Calculated properties

Calculations on SnHgAg2Te2S2 (space group Fmm2, No. 42) with r²SCAN+rVV10 yield a crystallographic density D_x of 6.21 g/cm3.
With r2SCAN meta-GGA, we obtain for Ga2Rh4VMg (space group P4/mmm, No. 123) a crystallographic density D_x of 9.45 g/cm3.
With r2SCAN meta-GGA, we obtain for AuLa2P2O (space group C2/m, No. 12) a crystallographic density D_x of 7.22 g/cm3.
With r²SCAN+rVV10, we obtain for Ba2SiTe5 (space group Cm, No. 8) a crystallographic density D_x of 5.07 g/cm3.
Calculations on Cu4CaSr2O8 (space group Cmmm, No. 65) with r2SCAN meta-GGA (remark: elastically unstable) yield a crystallographic density D_x of 5.27 g/cm3.
Calculations on Bi3Ca7O2 (space group Cmmm, No. 65) with r²SCAN+rVV10 yield a crystallographic density D_x of 5.30 g/cm3.
Calculations on SnNiF4 (space group C2/c, No. 15) with r²SCAN+U yield a crystallographic density D_x of 4.45 g/cm3.
With r2SCAN meta-GGA, we obtain for ScPtCu (space group Cmcm) a crystallographic density D_x of 10.3 g/cm3.
Calculations on V4Mn2Na6O15 (space group P2/c, No. 13) with r²SCAN+U yield a crystallographic density D_x of 3.31 g/cm3.
With r2SCAN meta-GGA, we obtain for W2BaP2 (space group I4/mmm, No. 139) (remark: elastically unstable) a crystallographic density D_x of 9.00 g/cm3.
Calculations on Ra2LaCu2CoO7 (space group Pmmm) with r²SCAN+U yield a crystallographic density D_x of 7.82 g/cm3 and a spin-orbit-corrected formation energy per atom of -2.074 eV atom⁻¹.
Calculations on IrSr6Ba2 (space group Fm-3m, No. 225) with r2SCAN meta-GGA yield a crystallographic density D_x of 3.51 g/cm3.